Calculated properties

initially clean Cu(110) surface with Br at a coverage of 1.4 × 10¹⁴ cm⁻², recoil ejection of Br from the surface, 0.72 nm² slab at 0 K, outermost Br with 2 bonds to substrate Cu, launched at 3.864 eV along the outward normal, single run by r2SCAN molecular dynamics → vertical rise Δz of Br at 17.26 fs 0.51 angstrom, vertical rise Δz of Br at 37.84 fs 1.04 angstrom, vertical rise Δz of Br at 62.62 fs 1.57 angstrom, vertical rise Δz of Br at 87.49 fs 2.02 angstrom, vertical rise Δz of Br at 122.26 fs 2.55 angstrom